DFT results

Task: estimate the r2SCAN+U result for Zn2V4O9 in C2/c (remark: the magnetic order is undecided).
Answer: largest atomic moment 1.47 μB, magnetisation 0.00 T and lead of parallel spins over the best other order -5 meV per magnetic atom

Q: What does r2SCAN meta-GGA give for MnMg₆S₈ in Fm3̄m?
A: The largest atomic moment is 3.12 μB, the magnetisation is 0.00 T and the lead of parallel spins over the best other order is -6 meV per magnetic atom.

Task: estimate the r2SCAN+rVV10 result for Bi₃Y₄ in I4̄3d.
Answer: largest atomic moment 0.37 μB, magnetisation 0.17 T, size of the spin polarisation at Fermi level 31 % and lead of parallel spins over the best other order 28 meV per magnetic atom

When Mn23Dy6 (Fm-3m) is measured, the saturation moment per atom is 1.78 μB.
Task: estimate the r2SCAN meta-GGA result for Mn₂₃Dy₆ in Fm3̄m (remark: 4f moments left out).
Answer: largest atomic moment 3.83 μB, magnetisation 0.79 T and size of the spin polarisation at Fermi level 82 %

Task: estimate the r2SCAN meta-GGA result for AlU in Cmcm.
Answer: largest atomic moment 1.70 μB, magnetisation 0.00 T, size of the spin polarisation at Fermi level 0.00 % and lead of parallel spins over the best other order -5 meV per magnetic atom

Q: What does r2SCAN+U give for Cr₂Fe₅Li₅O₁₂ in C2?
A: The largest atomic moment is 3.96 μB, the magnetisation is 0.00 T and the lead of parallel spins over the best other order is -53 meV per magnetic atom.

Task: estimate the r2SCAN meta-GGA result for Ni₆O₇ in R3̄ (remark: the magnetic order is undecided).
Answer: largest atomic moment 1.58 μB, magnetisation 0.19 T, size of the spin polarisation at Fermi level 93 % and lead of parallel spins over the best other order -42 meV per magnetic atom

Task: estimate the r2SCAN+U result for CaCoP2O7 in P-1.
Answer: largest atomic moment 2.64 μB, magnetisation 0.00 T and lead of parallel spins over the best other order -1.6 meV per magnetic atom